compound	symmetry	case	functional	minimum Zr–B distance at maximum stress among atoms that are neighbors in the unstrained crystal [Å]	length of the longest original Zr–B bond at the stress maximum [Å]	shortest B–B bond length at peak stress among bonds present in the unstrained crystal [Å]	largest separation of initially neighboring boron atoms at the highest stress reached [Å]
hexagonal ZrB2 (zirconium diboride)	P6/mmm	AlB2-type, (10-10)[0001] shear, other stress components relaxed	r2SCAN	2.33	2.96	1.83	2.11